Calculated properties

crystal & symmetry & case & method & remark & effective mass of electrons [m_e] \\
\hline
Sn3HfO8 & No. 47 & - & rev-vdW-DF2 & - & 0.23 \\
MgTiO3 & I4/mcm & - & mBJ & doubtful & 0.98 \\
WMo3O12 & Pm & -1.5% uniaxial strain along [100] & rVV10 & - & 0.79 \\
Sn2S3Se & No. 44 & uniaxially strained by +2.4% along [100], zero transverse strain & PBEsol & - & 0.39 \\
Al2InYN4 & No. 10 & - & PBEsol & - & 0.31 \\
GeSn2N4 & No. 11 & uniaxially strained by +3% along [001], zero transverse strain & r2SCAN & - & 0.13 \\
Au2Rb2I5Cl & No. 8 & - & r2SCAN & doubtful: the result may have an error that comes from the set-up or the analysis & 0.25 \\
clinopyroxene MgGeO3 & C2/c & +3.6% uniaxial strain along [001], other dimensions held & PBE & - & 0.35 \\
Ruddlesden–Popper Nb2SrLi2O7 & No. 139 & uniaxial strain ε = +1% along [001] & PBE & - & 0.42 \\
NbTaLiKO6 & No. 146 & - & PBE & - & 1.18 \\
YScO3 & P63/mmc & +1.6% uniaxial strain along [1-100] & PBEsol & - & 0.91 \\
BrF3 & No. 36 & uniaxial strain ε = +3% along [001] & r2SCAN+D3(BJ) & doubtful & 1.68 \\
Mg4S3Te & No. 8 & - & TASK & - & 0.37 \\
ZnY6SiN8 & Pm & - & PBE & - & 0.40 \\
Y2GeSiO7 & Cm & +1% biaxial strain in the (001) plane & WC & - & 0.47 \\
Hf2BaSrO6 & No. 123 & - & PBE & - & 0.45 \\